DFT results

HSE06-D3(BJ)//r²SCAN+rVV10 with a ωB97M-V cluster correction predicts that the etch step (*O)3SiCl + HCl(g) + H2O(g) → (*O)2SiCl2 + *OH + H2O(g) (HCl breaking the Si-O back bond, with H2O as the proton's relay) on amorphous SiO2 surface with a coverage of 4.1 OH/nm² (Si center with bond distances of 1.60, 1.62 and 1.64 Å to O and 2.04 Å to Cl before reaction, 1.64 Å bond cleaved, 1.45 nm² simulation cell) (remark: not checked against measurements; one patch of a glass that a learned potential made; one site of one small amorphous model; the reference surface relaxed to a lower form; the surface is metastable, as it has a lower form) has an E(slab with both reactants co-adsorbed) − E(slab) − ΣE(isolated molecules) of -0.94 eV, a reaction energy ΔEr (free reactants → free products) of -0.84 eV, an energy of reaction from infinitely separated reactants to surface-bound products prior to desorption of -1.58 eV and an energy required to desorb the volatile reaction product of 0.74 eV. r²SCAN predicts that an O atom (bonded to 1 In and 2 Ga; 3.52 Å from the defect) at an O vacancy holding one H (charge -1; as H on metal; the missing O was bonded to 2 In and 1 Ga; nearest metals Zn at 1.5 Å, In at 1.9 Å, Zn at 2.1 Å, Zn at 2.6 Å and Ga at 3.0 Å) in amorphous InGaZnO4 (cooled at 270 K/ps) (remark: such values missed their lab check; a learned potential made the glass; metals trap two of the electrons, and in HSE06 such forms are almost never as stable as charge +1; includes a lasting rearrangement of the glass) has a ¹⁷O NMR quadrupolar coupling parameter C_Q of 3.22 MHz and a quadrupole asymmetry parameter η of 0.38. GGA-PBEsol gives Cu on Zn's site next to a vacancy of Zn in wurtzite ZnO [P63mc] (in the lowest form on its migration path) (remark: a rival form or path lies close; not checked against measurements) a trace of the relaxation volume tensor for q = -2, EF at the VBM of -0.7 Å^3 and an Ω_rel for q = -2 with EF at the conduction-band minimum of -3.8 Å^3. r²SCAN with spin–orbit coupling + Boltzmann transport with a constant relaxation time predicts that Zr5Sn3B [P63/mcm] (r2SCAN structure) (remark: the same calculation in r2SCAN missed its lab check on Hall coefficients for a constant mean free path; the mean Hall coefficient's sign depends on the scattering that is assumed; so anisotropic that a polycrystal's value can lie far from the mean) has an ordinary low-field Hall coefficient RH for B ∥ a at 295 K (negative for electrons) of 1.58 ×10⁻¹⁰ m³/C, an ordinary part of the weak-field Hall coefficient at 295 K for H//c (RH < 0 if electron-like) of -1.86 ×10⁻¹⁰ m³/C and a low-field ordinary Hall constant at 295 K, averaged over field directions (positive if hole-like) of 0.431 ×10⁻¹⁰ m³/C. LAK on r²SCAN geometries gives an In atom (bonded to 6 O at 2.09 to 2.35 Å) (the lower in coupling of 2 such) in amorphous In2O3 (defect-free, quenched sample 1) (remark: such values missed their lab check, which had only other elements; a learned potential made the glass) a C_Q(¹¹⁵In) of -162 MHz. r²SCAN with HSE06 band edges predicts that an indium substitutional on lead (In_Pb) in tetragonal TiPbO3 (using elemental reference phases for the atomic chemical potentials) (remark: not checked against measurements) has a defect formation energy at mid-gap of 0.32 eV and a lowest-formation-energy charge state at midgap of 1 e. transition-state theory on PBEsol with r²SCAN+rVV10's prefactor gives an isolated Ru adatom at a close-packed step edge of Ir(100) (remark: the same calculation in r2SCAN+rVV10 missed its lab check on barriers; functionals disagree on its spin) a per-path rate constant for adatom hopping on the terrace at 25 °C of 6e-07 s⁻¹, a per-path rate constant for adatom hopping on the terrace at 100 °C of 0.0035 s⁻¹, a per-path rate constant for adatom hopping on the terrace at 250 °C of 67 s⁻¹ and a per-path rate constant for adatom hopping on the terrace at 400 °C of 16000 s⁻¹. HSE06//r²SCAN+rVV10 predicts that the reaction O(surface) + Cl2(g) → 2 Cl(surface) + 1/2 O2(g) on initially clean monoclinic ZrO2(-111) with 0.8 × 10¹⁴ O atoms per cm² replaced, each by 2 Cl atoms (A = 1.33 nm² per surface cell) (remark: not checked against measurements) has an average reaction energy from zero to this coverage of -1.40 eV. ωB97M-V//ωB97X-D3(BJ) gives the gas-phase dissociation CuF(vtms)⁻ → Cu(vtms)⁻ (as loosely held pieces) + F (vtms: vinyltrimethylsilane) (remark: not checked against measurements) a dissociation energy D_0 of 5.32 eV. GGA-PBEsol predicts that H on O's site in a stack of amorphous SiO2 between TaN(001) electrodes with 4.0 more O per nm² (2.6 Å from the electrode's outer plane at interface 1, at a site bonded to 1 Si + 1 Ta, 8.0×10¹³ per cm²) (remark: one site in one model) has a defect-induced gain in Bader electrons of the electrode of 0.53 and a charge state of the H atom by Bader charge partitioning of -0.66 e. HSE06 on r²SCAN+rVV10 geometries predicts that cerium-doped ZrO2, antipolar orthorhombic phase (Pbca), dopant concentration 6.25% of cation sites (polar-phase (111) in-plane lattice, ε∥ = -2%, this phase in its lowest-energy epitaxial orientation, single quasirandom Zr30Ce2O64 supercell) (remark: not checked against measurements) has a relative energy with respect to the ferroelectric Pca2_1 film of -5.6 meV per formula unit. GGA-PBEsol gives AlB2-type ScB2 [P6/mmm] (r2SCAN structure) a ballistic conductance per unit area across the (0001) plane of 0.689 ×10¹⁵ S/m², a ballistic conductance per unit area across the (10-10) plane of 0.785 ×10¹⁵ S/m², a ballistic conductance per unit area across the (11-20) plane of 0.781 ×10¹⁵ S/m² and a ballistic conductance per unit area across the (10-11) plane of 0.767 ×10¹⁵ S/m². r²SCAN gives the Mg-B pair (Mg on Cu's site and interstitial B) in Cu [Fm-3m, no. 225] (108-site supercell, pair separation 2.90 Å, 3 common host neighbors, B coordinated by 6 Cu) a change in total relaxation volume on association of the two defects of 0.8 Å^3, a largest displacement among the host lattice atoms of 0.24 Å, a q_Bader(Mg) of 1.54 e, a nearest Mg–Cu separation of 2.60 Å, a displacement of Mg from the ideal lattice site of 0.06 Å and a q_Bader(B) of -0.30 e. rev-vdW-DF2 gives the CHCHCCH* + O* → CHCCHC* + OH* step on the (10-11) surface of Ru a C-H bond length in the transition state (breaking bond) of 1.39 Å, a transition-state H–O distance for the bond being formed of 1.32 Å, a magnitude of the TS imaginary frequency with the slab atoms held fixed of 1616 cm-1, a net adsorbate charge at the transition state from Bader analysis of -1.54 e and a ZPE difference between transition state and initial state of -0.14 eV. B3LYP-D4/C-PCM predicts that aqueous-phase scission of the silicon–nitrogen bond in Si(NH2)3-NHSi(CH3)3 (a molecular model for SiCN) by the F⁻ ion (1 M etchant, 3 more waters treated explicitly, associative channel) (remark: this method missed its lab check; ωB97M-V's Si-N barriers are far below those from measured etch rates) has a Gibbs free energy increase at 25 °C between the two points that define the ωB97M-V barrier of 93.5 kJ mol⁻¹. LAK + Boltzmann transport with a constant mean free path predicts that Li2Pd3B [P4332] (r2SCAN structure) (remark: the same calculation in r2SCAN missed its lab check) has a Hall carrier concentration nH at 295 K (from the magnitude of the mean RH) of 0.931 ×10²² cm⁻³ and a 295 K Hall mobility per nm of MFP of 2.80 cm²/(V s).